Computed values

Task: estimate the GGA-PBE result for rock salt indium phosphide (Fm-3m).
Answer: heat of formation 0.01 eV atom⁻¹
Experiment gives InP (F-43m) a formation enthalpy of -88.7 kJ/mol (298 K).